Within ωB97M-V//r2SCAN+rVV10, Ta(NtBu)(NEt2)3 adsorbed on 4H-SiC(0001), with one OH on each top Si atom (0.56 intact molecules per nm²) (remark: not checked against measurements; an idealized termination) is found to have an Ead (negative values indicate attraction to the surface) of -1.11 eV. Within ωB97M-V//r2SCAN+rVV10, BCl3 on NH2/NH-covered amorphous Si3N4 (4.3 and 4.3 per nm², respectively) (0.86 intact molecules per nm²) (remark: not checked against measurements; one small patch, and a learned potential made the glass; the surface is metastable, as it has a lower form) is found to have an Ead (negative values indicate attraction to the surface) of -1.88 eV.